Computed values

transition-state theory on r2SCAN+rVV10 (no better than guessing on published processes) run on pristine Cu(111) compared to a-HfO2 with a surface OH density of 6.7 per nm², initial uptake of tetrakis(tert-butoxo)hafnium after the inhibitor butylphosphonic acid (100 Pa; a layer with a one-molecule gap in each cell wherever it stays), precursor supplied at 10 Pa (remark: this method missed its lab check on sticking probabilities; first steps on ideal surfaces, not a film's selectivity; one patch of a glass that a learned potential made; the limits are for a further step that takes 1 s or no time; this approach missed its lab check on selectivity; uptake on Cu(111) is rough; uptake on HfO2 is rough) finished: minimum log10 ratio of the uptake rate on Cu(111) to that on HfO2 at 150 °C = -34.2, minimum log10 ratio of the uptake rate on Cu(111) to that on HfO2 at 250 °C = -27.5, minimum log10 ratio of the uptake rate on Cu(111) to that on HfO2 at 350 °C = -23.0, upper limit of the common logarithm of the uptake rate on Cu(111) divided by that on HfO2, 150 °C = -28.9, upper limit of the common logarithm of the uptake rate on Cu(111) divided by that on HfO2, 250 °C = -23.0, upper limit of the common logarithm of the uptake rate on Cu(111) divided by that on HfO2, 350 °C = -19.1